Calculated properties

crystal; space group; system; functional; remark; result
4H-CSi; #186; As–Mg complex (AsSi–MgSi), 4H polytype, -1 charge state, Si site with 4 C neighbors at 1.88–1.89 Å; r²SCAN; such values missed their lab check; "initial-state shift in Si 2p core-electron binding energy (ΔCEBE) from its perfect-crystal value, for a single atom 3.4 Å from the defect center -0.64 eV; initial-state shift in C 1s core-electron binding energy (ΔCEBE) from its perfect-crystal value, for a single atom 3.5 Å from the defect center -1.69 eV; mean initial-state Si 2p binding energy shift of 3 atoms at 4.1 Å from the defect centre, relative to the pristine crystal -0.66 eV; initial-state shift in Si 2p core-electron binding energy (ΔCEBE) from its perfect-crystal value, for a single atom 4.6 Å from the defect center -0.67 eV"
alpha-quartz O₂Si; -; B–K complex (B_{Si}–Kᵢ), in the q = 0 charge state; r²SCAN; such values missed their lab check; "initial-state shift in Si 2p core-electron binding energy (ΔCEBE) from its perfect-crystal value, for a single atom 4.0 Å from the defect center 0.32 eV; initial-state shift in Si 2p core-electron binding energy (ΔCEBE) from its perfect-crystal value, for a single atom 4.2 Å from the defect center 0.45 eV"
c-Si; -; Pt–Te complex (PtSi–TeSi), in the q = 0 charge state; r²SCAN; "such values missed their lab check; the ground state's spin is unsure; one k-point can split like atoms by about 0.3 eV; the frozen core may make Si's shifts 10 to 20% too large"; "initial-state ΔE_B(Si 2p) w.r.t. perfect crystal (one atom at r = 4.0 Å from defect center, higher-valued of 2 site types at this r) 0.15 eV; initial-state shift in Si 2p core-electron binding energy (ΔCEBE) from its perfect-crystal value, for a single atom 4.1 Å from the defect center -0.17 eV; Si 2p binding energy shift from the defect-free crystal in the initial-state approximation, for one atom 4.9 Å from the defect centre (lower value of 2 site types at this distance) -0.34 eV; Si 2p BE(defective) − BE(pristine), initial state only, 2-atom mean for the higher-valued of 2 kinds of site at 4.9 Å from the defect centre -0.23 eV"
hafnon (HfO₄Si); -; P–H complex (P_{Si}–Hᵢ), in the q = -2 charge state; r²SCAN; "such values missed their lab check; the frozen core may make Si's shifts 10 to 20% too large"; "initial-state shift in Si 2p core-electron binding energy (ΔCEBE) from its perfect-crystal value, for a single atom 1.9 Å from the defect center -0.98 eV; initial-state shift in Si 2p core-electron binding energy (ΔCEBE) from its perfect-crystal value, for a single atom 3.8 Å from the defect center -0.40 eV"
beta-N₄Si₃; -; Hf–Si complex (HfSi–SiN), charge state +3, at the N site coordinated by 3 Si at 1.73–1.74 Å; r²SCAN; "such values missed their lab check; the frozen core may make Si's shifts 10 to 20% too large"; "mean initial-state Si 2p binding energy shift of 2 atoms at 2.0 Å from the defect centre, relative to the pristine crystal 0.68 eV; initial-state shift in Si 2p core-electron binding energy (ΔCEBE) from its perfect-crystal value, for a single atom 2.7 Å from the defect center 2.31 eV; initial-state shift in Si 2p core-electron binding energy (ΔCEBE) from its perfect-crystal value, for a single atom 3.0 Å from the defect center 1.64 eV"